DFT results

crystal; system; method; remark; C_Q(¹⁷O) [MHz]
a-InGaZnO4 model prepared by cooling at 3 K/ps; "O atom (bonded to 2 In, 1 Ga and 1 Zn; 3.70 Å from the defect) at interstitial H (charge +1; as a hydroxyl; nearest metals Ga at 2.3 Å, In at 2.5 Å, In at 2.8 Å, In at 3.1 Å and Zn at 3.2 Å)"; HSE06 on r2SCAN geometries; "such values missed their lab check; a learned potential made the glass"; -3.86